| crystal | space group | system | theory | remark | density of states within about 0.2 eV of the Fermi level [states/eV per atom] |
|---|---|---|---|---|---|
| Zr2Au | I4/mmm | (100) surface, 6.6 Å film | WC | - | 1.183 |
| (001) body-centered tetragonal indium surface | - | film thickness 11.4 Å | DFT-PBEsol | doubtful | 0.629 |